Simulation summary

With PET-OMat-S (machine-learned potential), we obtain for neutral V_Co in SnCoFe2N in P4/mmm, no. 123 (30-atom supercell, elemental reference states) a defect formation energy of 0.0 eV.
With rVV10, we obtain for an isolated sheet of Sb2SSeTe in Cm, no. 8 (1 layer thick) (remark: doubtful) an IP of 5.7 eV.
With SCAN+rVV10, we obtain for Se substituting for S (next to 1 Ag, 2 Y and 1 Zr) in YAgZrS4 in Imma (1 in 16) (remark: doubtful: it includes the strain energy of another functional's geometry) a substitution energy E_sub of 0.6 eV.
Calculations on V3Mo2Ru in Cmmm with PET-MAD-S 1.6 (machine-learned potential) yield an E_f of -0.3 eV/atom.
Calculations on Cs3BAs2 in C2/c with PET-MAD-S 1.6 (machine-learned potential) yield an E_f of -0.5 eV/atom.
Calculations on neutral H_i in Sn2In7Ag3 in P3m1, no. 156 (36-atom supercell, elemental reference states) with hybrid DFT (HSE06) (remark: doubtful: it includes the strain energy of another functional's geometry) yield a defect formation energy of 0.9 eV.
Calculations on Mn_Pd (site 2 of 3) in Bi2Pd3S2 in C2/m, no. 12 (on 1 of 12 sublattice sites) with DFT (r2SCAN) yield a substitution energy E_sub of -0.1 eV.
With DFT (PBEsol), we obtain for a neutral Ge vacancy in Zr4NiGe in I422 (24-atom cell, from the pure elements) a defect formation energy of 3.5 eV.
With PBEsol+SOC, we obtain for a (0001)-oriented surface of Co4Fe in R-3m, no. 166 (4.0 Å thick film) an E_vac − EF of 4.7 eV.
With MACE-MPA-0 (machine-learned potential), we obtain for CoBaF6 in R-3m, no. 166 an isotropic shear modulus μ (Hill approximation) of 16.63 GPa, a Young's modulus (Voigt–Reuss–Hill average) of 43.96 GPa, an elastic constant C11 of 55.47 GPa, an elastic constant C12 of 32.55 GPa, an elastic constant C13 of 25.50 GPa and an elastic constant C33 of 99.48 GPa.
With DFT (PBEsol), we obtain for Ti3Au3Zn3AlGa2 in P-1 an incompressibility of 135 GPa.
Calculations on L21 AlRh2Mn with DFT (LDA) yield a density of states within about 0.2 eV of the Fermi energy of 0.613 states/eV per atom, a ⟨vF⟩ of 2.006 10⁵ m/s, a spin polarisation in the vicinity of the Fermi level of 86.68 % and a maximum local spin moment of 3.420 μ_B.
Calculations on CoFeCaC2 in I-4m2, no. 119 with DFT (r2SCAN) yield a density of states within about 0.4 eV of the Fermi energy of 0.402 states/eV per atom.
Calculations on Nb_Mn in MnCs2Br6 in Fm-3m, no. 225 (on 1 of 4 sublattice sites) with DFT (r2SCAN) yield a cell spin magnetic moment of 10 μ_B and a maximum local spin moment of 3.579 μ_B.
With DFT (r2SCAN), we obtain for Ga substituting for Cu in Rb2CuCl2Br2 in P21/c (1 in 4) (remark: doubtful: it includes the strain energy of another functional's geometry) a substitution energy E_sub of -2.6 eV.
Calculations on Cs2GeCl3Br in Fmm2, no. 42 with PET-OMAD-S (machine-learned potential) yield a cell volume per atom of 34 Å³/atom.
With DFT (PBEsol), we obtain for the (100) surface of Pt7Ga2Sn in I4/mmm (8.1 Å film) a surface formation energy of 1.8 J/m².
With optPBE-vdW, we obtain for neutral Sr_i in Cu3SrO4 in P4/mmm, no. 123 (32-atom supercell, elemental reference states) (remark: doubtful: it includes the strain energy of another functional's geometry) a defect formation energy of -3.2 eV.
Calculations on a (010)-oriented surface of RhCs4O4 in C2/m, no. 12 (13.2 Å thick film) with DFT (r2SCAN) yield a maximum local spin moment of 1.448 μ_B.
Calculations on a neutral Au vacancy in AuAg5In2 in Pbam (32-atom cell, from the pure elements) with mBEEF (remark: doubtful: it includes the strain energy of another functional's geometry) yield a defect formation energy of 0.7 eV.
Calculations on Ga3Pd2NiMg3 in P-62m, no. 189 with DFT (r2SCAN) (remark: doubtful: the cell and its end members may not have kept one structure) yield an excess enthalpy over a mechanical mixture of P-62m MgPdGa and P-62m MgNiGa of -22.03 meV atom⁻¹.
With MVS, we obtain for Ta_Co in L21 AlCo2Ti (doped with 12.5% tantalum) a density of states within about 0.4 eV of the Fermi energy of 0.508 states/eV per atom, a spin polarisation in the vicinity of the Fermi level of 15.76 % and a maximum local spin moment of 1.064 μ_B.
Calculations on neutral V_Cr in cubic Laves phase Cr2Hf (24-site supercell) with DFT (r2SCAN) yield a mean radial displacement of the defect's first coordination shell (positive outward) of -0.027 Å and a maximum change in position of a host atom of 0.064 Å.
With DFT (PBEsol), we obtain for a (101)-oriented surface of Fe2GdB2 in I4/mmm, no. 139 (6.7 Å thick film) a surface formation energy of 2.5 J/m².